Simulation summary

[r2SCAN meta-GGA] Hf₃Zr₂S₈Te₂ in P3̄m1, trigonal, neutral S monovacancy (site 1 of 4), periodic cell with 45 atoms: N(E) within ~0.4 eV of EF = 0.298 states/eV per atom
[WC] Ag₅InF₈ in I4̄, tetragonal, neutral interstitial O atom, relative to the pure elements, supercell of 28 atoms (remark: doubtful: it includes the strain energy of another functional's geometry): formation energy = 1.65 eV
[HSE06 hybrid DFT] Mg4Pd2Ag3 in P-3m1, (10-10) surface, 11.7 Å film: calculated band gap Eg = 0.00 eV
[r2SCAN+D3(BJ)] TaW3SSe7 in Cm, Te substituting for Se (site 4 of 7), 7.14% Te (remark: doubtful: the cells may differ in a second way, such as a distortion that only some of them made, so their differences needn't come from the stated change): N(E) within ~0.4 eV of EF = 0.209 states/eV per atom
[r2SCAN+SOC] Rb₂ReI₆ in Fm3̄m, cubic, (111)-oriented surface, 6.5 Å slab (remark: not the ground state; doubtful: it includes the strain energy of another functional's geometry): E_surf = 0.06 J m⁻²
[r2SCAN+SOC] TiNbMo₅ in Fmm2, orthorhombic, (010)-oriented surface, 11.2 Å slab: N(E) within ~0.2 eV of EF = 0.894 states/eV per atom
[r2SCAN meta-GGA] La2Sb in P4/nmm, (101) surface, 4.1 Å film: work function φ = 2.68 eV
[r2SCAN meta-GGA] Ca3ZrTa3N8 in R-3m, neutral Ca vacancy, 30-atom cell: average nearest-neighbor outward relaxation at the defect site = 0.077 Å, maximum host-atom displacement = 0.257 Å